DFT results

1T-niobium disulfide was studied in LDA, where its DOS within ~0.4 eV of EF equals 0.499 states/eV per atom.

A (11-20)-oriented surface of HfPo in #194 (film 5.6 angstroms in thickness) was studied in HSE06, where its DOS within ~0.4 eV of EF equals 0.496 states/eV per atom.

TaReSi in #157 was studied in r2SCAN+SOC, where its DOS within ~0.4 eV of EF equals 0.532 states/eV per atom.

A neutral missing carbon atom (next to 2 Nb and 4 V) in V2TaNb2C5 in #12 (supercell size: 30 atoms) was studied in HSE06, where its DOS within ~0.4 eV of EF equals 0.351 states/eV per atom.